Simulation summary

We ran WC on Ruddlesden–Popper V2Sr3O7 and found that its density of states within about 0.4 eV of the Fermi energy is 0.330 states/eV per atom, its spin polarisation of the electronic states near the Fermi level is 6.63 % and its largest single-site spin moment (m_max) is 0.144 μ_B.
We ran HSE06 on SnAu3Mg4 (space group R-3m) (remark: doubtful: it includes the strain energy of another functional's geometry) and found that its E_form is -0.44 eV per atom.
When BaGe2 (barium digermanide) (space group P6/mmm) is calculated with r2SCAN, the unit-cell parameter a is 4.483 Å, the c is 4.885 Å, the theoretical density is 5.519 g/cm^3 and the mean nearest-neighbor separation is 2.912 Å. Measurements on BaGe2 (orthorhombic BaSi2 type, Pnma) find a density of 5.14 g/cm³.
When ZnHg5S2Te4 (space group P3m1) is calculated with PET-OMat-S (machine-learned potential), the stiffness matrix element C44 is 12.70 GPa, the Poisson's ratio from the Hill-averaged bulk and shear moduli is 0.329, the longitudinal acoustic velocity (polycrystalline average) is 2.839 km s⁻¹, the transverse sound velocity vt of the polycrystalline aggregate is 1.434 km s⁻¹ and the Debye temperature from elastic constants is 150.3 K.